DFT results

Si(100)(2×1) with H–Si–Si–H dimers after replacement of H by Cl to a coverage of 0.8 × 10¹⁴ atoms/cm², recoil ejection of SiCl from the surface, center-of-mass impulse on SiCl along the outward normal, with its Si atom 1.94 Å below the highest atom and 3 Si-Si bonds to the substrate, cell area 1.18 nm², T = 0 K; r²SCAN (remark: Bader's method divides the host's own bonds unreliably); atoms-in-molecules (AIM) charge on the kicked Si before the impulse: 0.57 e; mean Bader charge on the bonded Si neighbors before the kick: 0.21 e